Computed values

According to HSE06 ΔSCF on r²SCAN+rVV10 geometries, a surface Zn atom (bonded to 4 O; 1.3 Å below the adsorbate-free surface's top heavy atom; one of 4 alike) beside reacted InMe3 (split into C2H6In (on O) and CH3 (on Zn)) on hydroxylated wurtzite ZnO(0001), with 5.6 bridging OH per nm² (coverage 0.92 per nm²) (remark: its lab check passed, but had no case like this; the slab has an unscreened polarization field; the slab's own field lowers the top's lines by roughly 0.2 eV against the substrate's; other products may be lower) has a zinc 2p3/2 core-electron binding energy shift (ΔCEBE) from the same level in the substrate of 0.50 eV. At the PBEsol ΔSCF on r²SCAN+rVV10 geometries level, a surface Zn atom (bonded to 3 O, and to Cl of the adsorbate; 1.7 Å below the adsorbate-free surface's top heavy atom) beside intact adsorbed MoO2Cl2 on clean amorphous InGaZnO4 (coverage 0.86 per nm²) (remark: its lab check passed, but had no case like this; one small patch, and a learned potential made the glass; partly dissociated, with a bond stretched by over 18%; at best metastable, as a reacted form is lower) shows a zinc 2p3/2 core-electron binding energy shift (ΔCEBE) from the same level in the substrate of 0.60 eV.